Simulation summary

1. 2H-NbS<sub>2</sub>, Cl atom occupying a S lattice site, 1 in 16: HSE06+D3(BJ) (remark: doubtful: it includes the strain energy of another functional's geometry) substitution energy -0.89 eV
2. GeNi<sub>3</sub>Te<sub>2</sub> in P6<sub>3</sub>/mmc: LDA density of states within about 0.4 eV of the Fermi level 0.569 states/eV per atom
3. LuScNi2Ga4 in Amm2: r2SCAN+rVV10 density of states within about 0.4 eV of the Fermi level 0.373 states/eV per atom
4. GeHfPt in Pnma, Sn atom occupying a Ge lattice site, 1 in 8: r²SCAN substitution energy 1.12 eV
5. Cu<sub>13</sub>Pd<sub>2</sub> in P-1, neutral Cu vacancy (site 4 of 7), 30-atom cell, Cu-rich: HSE (remark: doubtful: it includes the strain energy of another functional's geometry) formation energy 0.99 eV
6. MoNi<sub>2</sub>Pt in I4/mmm, (100)-oriented surface, 5.6 Å film: HSE (remark: doubtful: it includes the strain energy of another functional's geometry) surface energy 2.63 J/m²
7. As<sub>2</sub>GaNi<sub>7</sub> in I4/mmm: HSEsol density of states within about 0.4 eV of the Fermi level 0.268 states/eV per atom
8. InPS3Se in P1, Cl substituting for S (site 2 of 3), 1 in 18: SOGGA11 (remark: doubtful) calculated widest gap near the Fermi level 1.331 eV